{"compound": "rhombohedral S6SeZn7", "space_group": "R3m, rhombohedral", "system": "neutral zinc vacancy defect (site 2 of 7), 42-atom cell", "method": "DFT-LDA", "remark": "doubtful: the moment doesn't fit the electron count, so bands are partly filled on this k-mesh", "calculated widest gap near the Fermi level [eV]": 1.492, "calculated gap between filled and empty levels [eV]": 0.000}
{"compound": "rhombohedral IrMgNi2O6", "space_group": "R3, rhombohedral", "system": "neutral argon interstitial defect, 40-atom cell, from the pure elements", "method": "HSE06 hybrid DFT", "remark": "doubtful: it includes the strain energy of another functional's geometry", "defect formation energy [eV]": 8.56}
{"compound": "tetragonal CoHf5Ru4", "space_group": "P4/mmm, tetragonal", "system": "(1 0 1) facet, 12.5 Å film", "method": "DFT-LDA", "density of states within about 0.2 eV of the Fermi level [states/eV per atom]": 0.565}
{"compound": "trigonal BaMnO6Pt", "space_group": "P312, trigonal", "method": "PBEsol+SOC", "calculated band gap [eV]": 0.00}